Simulation summary

Calculations on the surface reaction MoCl4* + Si* ⟶ MoCl3* + SiCl* on the Mo(110) slab with rev-vdW-DF2 (remark: this method puts whole depositions too far uphill) yield a reaction energy (each species adsorbed separately) of 1.09 eV.

With harmonic transition-state theory on RPBE//rev-vdW-DF2, we obtain for the dissociation of adsorbed CH3OH into adsorbed CH3O and H on F-precovered Ir(111) (13.6 F atoms per nm²) (slab cell with a surface area of 1.03 nm²) a log10 of the forward rate constant in s⁻¹ (200 °C) of -3.2, a log10 of the forward rate constant in s⁻¹ (300 °C) of -0.2, a log10 of the forward rate constant in s⁻¹ (400 °C) of 1.9 and a log10 of the backward rate constant in s⁻¹ (300 °C, per site at unit coverages) of 9.6.

Calculations on Sc-doped antipolar orthorhombic Pbca Hf0.5Zr0.5O2 with 12.5% Sc on the cation sites and 3.12% charge-compensating O vacancies on the O sites (fully relaxed, single Hf14Zr14Sc4O62 SQS) with r2SCAN+rVV10 (remark: not checked against measurements) yield a shortest edge of the pseudocubic cell of 5.024 Å, a middle edge of the pseudocubic cell of 5.093 Å and a longest edge of the pseudocubic cell of 5.201 Å.

Calculations on the surface reaction CH3NC(CH3)NCH* + O* ⟶ CH3NC(CH3)NC* + OH* on the Ru(0001) slab with harmonic transition-state theory on RPBE//rev-vdW-DF2 yield a log10 of the forward rate constant in s⁻¹ (200 °C, per site at unit coverages) of -3.3, a log10 of the forward rate constant in s⁻¹ (300 °C, per site at unit coverages) of -0.3, a log10 of the forward rate constant in s⁻¹ (400 °C, per site at unit coverages) of 1.8 and a log10 of the backward rate constant in s⁻¹ (300 °C, per site at unit coverages) of 3.3.

With harmonic transition-state theory on RPBE//rev-vdW-DF2, we obtain for CH3CH2CH2* → CH3CH2CH* + H* on Rh(111) a log10 of the forward rate constant in s⁻¹ (200 °C) of 11.2, a log10 of the forward rate constant in s⁻¹ (300 °C) of 11.5, a log10 of the forward rate constant in s⁻¹ (400 °C) of 11.8 and a log10 of the backward rate constant in s⁻¹ (300 °C, per site at unit coverages) of 6.6.

With RPBE//r2SCAN+rVV10, we obtain for α-quartz SiO2(0001) with 9.7 geminal silanols per nm², after replacing 9.7 OH per nm² by Cl (1.44 nm² cell) (remark: a rebuilt layer, which a real surface needn't reach) a shift of the vacuum level from the unmodified surface (against the potential deep in the slab) of 0.38 eV.

Calculations on the gas-phase reaction CH2(SiH3)2⁺ → SiH3CHSiH3⁺ (rearranged) + H (parent molecule: 1,3-disilapropane) with ωB97M-V//ωB97X-D3(BJ) (remark: not checked against measurements) yield a dissociation energy at 0 K of 0.51 eV.

With r²SCAN, we obtain for Al(O) Σ11 (113)/[1-10] symmetric tilt grain boundary, fcc Al host with O at the boundary (lowest-energy site, one solute atom per 0.93 nm²) a shortest O-Al distance from the solute of 1.86 Å and a Voronoi volume of the O solute of 10.4 Å³.

Calculations on a pair of neutral He and Re atoms in vacuum (lowest state found, impact parameter b = 0, vs. E_cm) with scalar-relativistic LDA (remark: not checked against measurements; lacks spin-orbit coupling, which matters here) yield a distance of closest approach (at 1 eV) of 1.827 Å, a distance of closest approach (at 3 eV) of 1.418 Å, a distance of closest approach (at 10 eV) of 1.133 Å, a distance of closest approach (at 30 eV) of 0.904 Å and a distance of closest approach (at 100 eV) of 0.664 Å.

Calculations on the splitting of surface-bound CH3NCH2 into surface-bound CH3NCH and one hydrogen adatom on the nickel/silicon-terminated (010) face of NiSi (b the shortest axis, c the longest) with optB88-vdW//rev-vdW-DF2 (remark: the same calculation in rev-vdW-DF2 missed its lab check) yield an activation barrier from the adsorbed reactant of 0.97 eV and an energy of the transition state relative to the gas-phase reactant of -1.45 eV.

With RPBE-D3//r2SCAN+rVV10, we obtain for CF2 on anatase TiO2(101) fluorinated to 5.2 nm⁻² terminal F plus 5.2 nm⁻² bridging F (intact molecule, surface coverage 0.86 nm^-2) (remark: not checked against measurements; at best metastable, as a reacted form is lower in r2SCAN+rVV10) an adsorption energy (negative if bound) of 0.01 eV.

Calculations on the gas-phase reaction TiCp2Cl2 + NH3 → TiCpCl2(NH2) + CpH with ωB97M-V//PBE0-D3(BJ) (remark: not checked against measurements; the barrier from the reactants' complex may be much higher) yield an activation enthalpy at 298 K (one step, from separated reactants) of 131.7 kJ/mol, a Gibbs energy of activation at 298 K and 1 bar (one step, from separated reactants) of 170 kJ/mol, a Gibbs energy of activation at 500 K and 1 bar (one step, from separated reactants) of 199 kJ/mol and a Gibbs energy of activation at 700 K and 1 bar (one step, from separated reactants) of 227 kJ/mol.